Simulation summary

| crystal | space group | case | functional | result |
|---|---|---|---|---|
| Mo1 N3 Ti1 V1 | P3m1 | at 4.5 GPa | PBEsol | DOS within ~0.2 eV of EF 0.517 states/eV per atom |
| Ag1 Ca6 In1 | P-6m2 | - | PBE+U | DOS within ~0.2 eV of EF 1.242 states/eV per atom |
| Cu1 Fe1 Li2 O4 | I-4m2 | - | PBEsol | DOS within ~0.2 eV of EF 0.564 states/eV per atom; spin polarization near the Fermi level -27.40 %; maximum site-projected spin moment 2.791 μ_B |
| Ti3Co3GeSi2 | P-62m | at 12 GPa | PBEsol | DOS within ~0.2 eV of EF 0.702 states/eV per atom |